Calculated properties

The recoil ejection of C from the surface of bare TiC(100) (kick along the outward normal to the C atom, which has 5 C-Ti bonds to the surface and is outermost, 0.75 nm² cell at 0 K) was studied in RPBE on r2SCAN geometries (remark: not checked against measurements), where its unrelaxed removal energy of neutral C (all atoms fixed) equals 8.42 eV. alpha-tungsten monoboride (cell and coordinates from the r²SCAN meta-GGA) was studied in HSE06 + Boltzmann transport with a constant mean free path (remark: not checked against measurements), where its [ρ(B) − ρ(0)]/ρ(0) (orbital, B ⊥ J, mean of three axes, Bλ = 100 T nm) equals 1.1 %, its [ρ(B) − ρ(0)]/ρ(0) (orbital, B ⊥ J, mean of three axes, Bλ = 1000 T nm) equals 35 %, its orbital magnetoresistance with field parallel to current (average of three axes, B times mean free path = 100 T nm) equals 0.59 % and its orbital magnetoresistance with field parallel to current (average of three axes, B times mean free path = 1000 T nm) equals 20 %. An In atom (neighbours O at 2.03, 2.09, 2.20, 2.24 and 2.34 Å; nearest metal Zn at 2.88 Å; 2.65 Å from the defect) at interstitial H (charge +1; as a hydroxyl; nearest metals Zn at 2.5 Å, Zn at 2.6 Å, In at 2.7 Å, Zn at 2.9 Å and Zn at 3.0 Å) in a-InGaZnO$_{4}$ (cooling rate 3 K/ps) was studied in DFT-r2SCAN (remark: such values missed their lab check, which had only other elements; a learned potential made the glass), where its ¹¹⁵In NQCC (C_Q) equals -320 MHz and its asymmetry η$_{Q}$ of the quadrupole coupling tensor equals 0.19. the gas-phase reaction SiMe3(OMe) → SiMe3 + OMe was studied in PBE0-D3(BJ), where its Si-O bond length to the leaving ligand in the reactant equals 1.656 Å, its total WMBO to the leaving ligand equals 0.77, its relaxed force constant of the breaking bond equals 433 N/m, its Σq_Bader over the atoms of the leaving ligand, reactant state equals -0.84 e and its vertical electronic dissociation energy (unrelaxed fragments) equals 480 kJ/mol. gaseous HfI2 (name: hafnium diiodide) was studied in ωB97M-V without VV10//ωB97X-D3(BJ) (remark: not checked against measurements; spin-contaminated), where its electronic contribution to the mean static polarizability equals 18.4 Å^3. A Zn atom (neighbours O at 1.93, 1.97 and 1.99 Å; nearest metal Ga at 2.96 Å; 1.99 Å from the defect) at an O vacancy (charge +1; the missing O was bonded to 2 Ga and 1 Zn; nearest metals Ga at 1.9 Å, Zn at 2.0 Å, Ga at 2.2 Å, Ga at 3.2 Å and Ga at 3.5 Å) in amorphous gallium-zinc oxide (2:1 Ga:Zn) was studied in LAK on r2SCAN geometries (remark: not checked against measurements; a learned potential made the glass; the isotropic part lacks core polarization; this form is never the stable one in HSE06), where its ⁶⁷Zn isotropic hf coupling equals 30.8 MHz, its ⁶⁷Zn hyperfine tensor eigenvalue closest to zero equals 24.8 MHz, its principal ⁶⁷Zn HFCC (middle in magnitude) equals 26.8 MHz and its ⁶⁷Zn hyperfine coupling A$_{zz}$ (largest-magnitude principal value) equals 40.7 MHz. *Al(CH$_{3}$CH(CH$_{2}$)CH$_{3}$)2(Me-amd) → *Al(CH$_{3}$CH(CH$_{2}$)CH$_{3}$)2 + *Me-amd over CoAl(110) (Al/Co-terminated) (Me-amd: N,N'-dimethylacetamidinate) was studied in harmonic transition-state theory on rev-vdW-DF2 (remark: this method missed its lab check on barriers; the program warned about an electronic state), where its log10(k$_{f}$/s⁻¹) at 200 °C equals 11.3, its log10(k$_{f}$/s⁻¹) at 300 °C equals 11.6 and its log10(k$_{f}$/s⁻¹) at 400 °C equals 11.8. The initial uptake of MoCl5 after the inhibitor trimethoxy(propyl)silane (100 Pa; a layer with a one-molecule gap in each cell wherever it stays) on NH$_{2}$/NH-terminated a-Si$_{3}$N$_{4}$ (4.3 and 4.3 nm⁻², respectively) versus OH-terminated a-SiO$_{2}$ (4.1 nm⁻²) (under 10 Pa of precursor) was studied in transition-state theory on rev-vdW-DF2//r2SCAN+rVV10 (no better than guessing on published processes) (remark: this method missed its lab check on sticking probabilities; first steps on ideal surfaces, not a film's selectivity; one patch of a glass that a learned potential made; the limits are for a further step that takes 1 s or no time; the slab has a lower form; this approach missed its lab check on selectivity; uptake on Si3N4 may be too high; uptake on SiO2 may be too low), where its lower limit of log10(uptake rate on Si$_{3}$N$_{4}$ / uptake rate on SiO$_{2}$) at 550 °C equals 1.5 and its upper bound of the log10 uptake-rate ratio of Si$_{3}$N$_{4}$ to SiO$_{2}$ at 550 °C equals 2.5. Within r2SCAN+rVV10, the reaction Co* + WF6(g) → [1 W in Co's place, with 4 F adsorbed]* + CoF2(g) at a top Co atom (originally bonded to 5 O) on clean CoO(100) (in-plane supercell area: 1.42 nm2) (remark: not checked against measurements; the new atom lies far from the old one's site) is found to have a reaction energy of the conversion of -0.16 eV. An O atom (bonded to 1 Ti at 1.96 Å and 2 Hf at 2.00 to 2.13 Å; 2.7 Å from the defect's centre; 1.9 Å into the amorphous HfO2 from the electrode's outer plane) at interstitial F (1.8 Å into the amorphous HfO2 from the electrode's outer plane) in a stack of a-HfO$_{2}$/a-SiO$_{2}$ between TiN(001) electrodes with 1.7 extra O atoms per nm² was studied in PBEsol ΔSCF on r2SCAN geometries (remark: atoms' shifts narrowly missed their lab check; one small model of the interface; includes a wider rearrangement of the stack), where its XPS binding-energy shift of O 1s from the same atom's defect-free value equals -0.34 eV, its O 1s core-level shift in the initial-state approximation, with respect to the same atom in the absence of the defect equals -0.31 eV and its final-state (screening) contribution to the O 1s binding energy shift relative to the same atom in the defect-free structure equals -0.03 eV. Within r2SCAN+rVV10, a rearranged form of amorphous SiO2 with OH, after adsorbing 2.8 HCl per nm² (1.45 nm² cell) (remark: a rebuilt layer, which a real surface needn't reach; from a provisional projection; one patch of a glass that a learned potential made) is found to have an avg. ICOHP (Si–O back bonds, intact), before modification, surface Si binding 1 added Cl of -8.75 eV and a mean ICOHP of remaining silicon–oxygen back bonds after the modification at surface Si attached to 1 added Cl of -8.74 eV. The reaction Si-O + HF → Si-F + H-O of one molecule with one Si-O bond in vitreous MgSiO$_{3}$ (at one typical 1.62 Å bond of the attacked SiO4 unit, leaving O shared by 1 Si and 2 Mg, its other bonds at 98° and 130° to this one) was studied in rev-vdW-DF2 on r2SCAN+rVV10 geometries (remark: not checked against measurements; a learned potential made the glass; other bonds change too; the search is unsure in glasses with a metal), where its E(pre-reaction complex) − E(empty glass) − E(free molecule) equals -1.03 eV. Within r2SCAN-D4//ωB97X-D3(BJ), the gas-phase electron-impact dissociative ionization IrI + e⁻ → Ir⁺ + I + 2e⁻ (remark: not checked against measurements; includes a large, rough spin-orbit shift; a ground state's spin is unsure) is found to have an E$_{th}$ (thermochemical, 0 K) of 11.60 eV. one Hf atom on free-standing monolayer 1T-ZrS2 with two S vacancies, one in each face and as close as they can be was studied in RPBE on r2SCAN+rVV10 geometries (remark: the same calculation in r2SCAN+rVV10 missed its lab check; includes a lasting relaxation of the sheet; the empty opening is metastable), where its energy of the transition state for crossing the sheet, with the free atom as zero equals -3.31 eV and its transition-state energy for passing through the sheet, relative to an adatom on the pristine sheet equals 1.66 eV. Within r2SCAN on r2SCAN+rVV10 geometries, a surface Ru atom (bonded to 6 Al and 4 Ru, and to Cl of the adsorbate; level with the adsorbate-free surface's top heavy atom; one of 2 alike) beside reacted ClF3 (split into Cl (on Al and Ru), F (on Al and Ru) and 2 × F (on Al)) on clean RuAl(110) (adsorbed at an areal density of 1.00/nm²) (remark: other products may be lower) is found to have a Bader effective charge of ruthenium in the ground state of -1.57 e and a Bader atomic charge q(Ru) in the core-hole final state, hole charge counted of -1.45 e. N on O's site in amorphous Ga2O3 (at an O site originally bonded to Ga at 1.82 Å, Ga at 1.91 Å, Ga at 1.95 Å, Fermi level at the conduction band minimum, against ½N2 and ½O2) was studied in DFT-r2SCAN (remark: a learned potential made the glass; not checked against measurements, and a related check on crystals missed; a single hole may be bound too weakly; one site in one model), where its formation energy in charge state 0 equals 4.75 eV. A C atom (in CH3Ga; bonded to 3 H and Ga) of reacted GaMe3 (split into CH3Ga (on O) and 2 × CH3 (on Al)) on pristine α-Al$_{2}$O$_{3}$(0001) (adsorbed at an areal density of 0.73/nm²) was studied in r2SCAN on r2SCAN+rVV10 geometries (remark: other products may be lower), where its Bader effective charge of carbon in the ground state equals -0.37 e, its Bader atomic charge q(C) in the core-hole final state, hole charge counted equals -1.21 e and its Bader electron gain ΔN of the adsorbate in response to core ionization (overestimates the transferred charge) equals 0.22. An O atom (bonded to 2 Si at 1.61 to 1.71 Å with an angle of 130°; 2.7 Å from the defect's centre; 1.4 Å into the amorphous SiO2 from the interface) at interstitial H (charge -1; at the interface) in a stack of SiO$_{2}$/Si$_{0.75}$Ge$_{0.25}$(110) strained to Si was studied in PBEsol ΔSCF on HSE06 geometries (remark: atoms' shifts narrowly missed their lab check; one small model of the interface), where its XPS binding-energy shift of O 1s from the same atom's defect-free value equals -0.65 eV, its O 1s core-level shift in the initial-state approximation, with respect to the same atom in the absence of the defect equals -0.76 eV and its final-state (screening) contribution to the O 1s binding energy shift relative to the same atom in the defect-free structure equals 0.11 eV. Within DFT-HSE06, an In monovacancy in indium monophosphide (charge -1, spin 1, about C2v symmetry, nucleus: In with 4 P at 2.53 to 2.59 Å, 4.86 Å from the atom with the most spin, mean of 4 alike) (remark: a lower, rearranged state exists; the ground state is unsure) is found to have a net spin within the atom's Voronoi cell of 0.007 electrons, a s contribution to the site's PAW-sphere spin magnetisation of 0.002 electrons, a PAW-sphere p spin population of the atom of 0.005 electrons and a d-orbital spin population in the atom's PAW sphere of 0.002 electrons. Lu-substituted wurtzite GaN (16.7% cation-site substitution) ((0001) film, ε$_{xx}$ = ε$_{yy}$ = +3%, single SQS cell (Ga$_{40}$Lu$_{8}$N$_{48}$)) was studied in r2SCAN+rVV10 (remark: not checked against measurements), where its static dielectric constant perpendicular to c at fixed strain equals 11.00 and its c-axis static dielectric constant, strain-clamped equals 12.92. Cl* on clean ZrN(100) (areal density of adsorbates: 0.73 nm⁻²) was studied in rev-vdW-DF2 (remark: the program warned about an electronic state), where its shortest interfacial Cl-Zr bond, adsorbate Cl to substrate Zr equals 2.50 Å. e + BF$_{2}$(NH$_{3}$) → F + BF(NH$_{3}$)+ + 2e (dissociative ionization, gas phase) was studied in ωB97M-V//ωB97X-D3(BJ) (remark: not checked against measurements), where its E$_{th}$ (thermochemical, 0 K) equals 12.64 eV. The reaction Si-O + HCl → Si-Cl + H-O of one molecule with one Si-O bond in Si$_{36}$O$_{75}$H$_{6}$ model of amorphous SiO$_{2}$ with a 1:6 OH-to-Si ratio (at the top of the reaction barrier for one typical 1.6 Å bond, first shell of attacked Si: 4 O, of departing O: 2 Si, starting angle at O 150°) was studied in r2SCAN+rVV10 (remark: the glass is a bond-switching model), where its q$_{Bader}$(attacked Si) equals 3.21 e, its AIM charge on the departing oxygen atom equals -1.53 e, its Bader effective charge of the Cl atom originating from the molecule equals -0.72 e and its q$_{Bader}$(transferred H) equals 0.64 e. The initial uptake of MoCl5 after the inhibitor butanal (100 Pa; a layer with a one-molecule gap in each cell wherever it stays) on bare C54-TiSi$_{2}$(001) substrate against an amorphous SiO$_{2}$ substrate with 4.1 × 10¹⁴ OH/cm² (under 10 Pa of precursor) was studied in transition-state theory on r2SCAN+rVV10 (no better than guessing on published processes) (remark: this method missed its lab check on sticking probabilities; first steps on ideal surfaces, not a film's selectivity; one patch of a glass that a learned potential made; the slab has a lower form; this approach missed its lab check on selectivity), where its decimal log of the ratio of uptake rates on TiSi$_{2}$(001) and on SiO$_{2}$ at 250 °C equals 1.0.